First-principles data

Formula, Case, Theory, Remark, "E(0/-1) − Ev, m-HfO₂ [eV]", "E(-1/-2) − Ev, m-HfO₂ [eV]"
Si on Hf's site near the interface of monoclinic HfO2(001) on amorphous SiO2, "5.8 Å into the monoclinic HfO2 from interface 1, at a site bonded to 7 O", DFT-r2SCAN, one site in one model; the same calculation in HSE06 missed its lab check, 4.08, 4.29